DFT results

With DFT (r2SCAN), we obtain for orthorhombic Ca2In intermetallic [Pnma] an E_f of -0.47 eV per atom. With DFT (r2SCAN), we obtain for Y2Ni3IrSi4 [P-4m2] an E_f of -0.95 eV per atom.